Computed values

Calculations on Au1 Eu1 Ge1 Zn2 [I4mm] with PET-OMat-S (machine-learned potential) yield a formation energy per atom of -0.51 eV per atom.

With PBEsol, we obtain for Mg1 O12 V5 [C2] a formation energy per atom of -2.43 eV per atom.

Calculations on Li1 Rh1 Sb1 Y1 [F-43m] with HSE06 yield a formation energy per atom of -1.05 eV per atom.

With PBEsol, we obtain for As2 Ga3 In1 P2 [Pmm2] a formation energy per atom of -0.30 eV per atom.

With LDA, we obtain for Ga6Al2Se5S3 [P3m1] a formation energy per atom of -0.66 eV per atom.

With PBEsol, we obtain for Hf3CdC2 [P63/mmc] a formation energy per atom of -0.79 eV per atom.

Calculations on Mn4 Ti5 W1 [P4/mmm] with PBEsol yield a formation energy per atom of -0.20 eV per atom.

With PBEsol, we obtain for MgGeAs<sub>2</sub> (magnesium germanium diarsenide) [P-4m2] a formation energy per atom of -0.17 eV per atom.